First-principles data

Compound, Case, Method, Remark, E(adsorbed products) − E(separated reactants) [eV]
a-SiO2 with an OH site density of 4.1 sites/nm², "reaction triazole → C2H2N3* + H* (by N-H scission, opening one of the surface's Si-O bonds; triazole = 1,2,4-triazole), 1.45 nm² supercell", ωB97M-V//r2SCAN+rVV10, not checked against measurements; one patch of a glass that a learned potential made; the slab has a lower form, -0.07